* skippenite (Bi2Se2Te) (R-3m), point defect Ta_Bi, 1-in-14 replacement: optB86b-vdW (remark: doubtful: it includes the strain energy of another functional's geometry) substitution energy E_sub 0.8 eV